We ran optB86b-vdW on FeCoB₂ (Amm2, no. 38) (under biaxial strain of +2% in the (100) plane) and found that its density of electronic states g(E) within roughly 0.2 eV on either side of the Fermi level is 0.644 states/eV per atom, its ⟨v_F⟩ is 2.111 10⁵ m/s, its spin polarization near the Fermi level is -29.90 % and its maximum local spin moment is 0.971 μB.
We ran r2SCAN on Nb₃GaN (Cmcm, no. 63) (under biaxial strain of +0.8% in the (001) plane) and found that its density of electronic states g(E) within roughly 0.2 eV on either side of the Fermi level is 0.465 states/eV per atom, its strain-induced change in total energy is 2.144 meV/atom and its mean in-plane stress σ_∥ (positive = tensile) is 2.924 GPa.
We ran PBEsol on Z phase (NbCrN) (-0.5% axial strain in the [110] direction) and found that its density of electronic states g(E) within roughly 0.2 eV on either side of the Fermi level is 0.373 states/eV per atom, its strain-induced change in total energy is 0.606 meV/atom and its tension-positive uniaxial stress is -3.415 GPa.
When La₃Cu₂Cd₄ (C2/m, no. 12) is calculated with PBEsol, the density of electronic states g(E) within roughly 0.2 eV on either side of the Fermi level is 0.741 states/eV per atom, the Hill-averaged shear modulus G_H is 23.01 GPa, the VRH-averaged elastic modulus E is 60.97 GPa, the Poisson's ratio (Voigt–Reuss–Hill average) is 0.325, the aggregate compressional wave velocity V_P is 3.373 km/s and the aggregate shear-wave velocity V_S is 1.718 km/s.